Computed values

- Mg4Rh5Zn (P4/mmm), (1 1 0) face, film thickness 4.3 Å: GGA-PBEsol work function 3.94 eV
- Li4RuH6 (R-3c), neutral O_i defect, supercell of 44 atoms: rev-vdW-DF2 calculated widest gap near the Fermi level 2.191 eV, calculated gap between filled and empty levels 2.191 eV
- Nb2CoNi3 (P63/mmc), (10-10) face, film thickness 8.2 Å: SevenNet-l3i5 (machine-learned potential) surface energy 1.72 J/m²
- RuCo3Cu (R3m), (11-20) face, film thickness 6.3 Å: r²SCAN density of states within about 0.2 eV of the Fermi level 0.787 states/eV per atom, spin polarisation near the Fermi level -44.19 %, largest spin moment on one atom 2.044 μB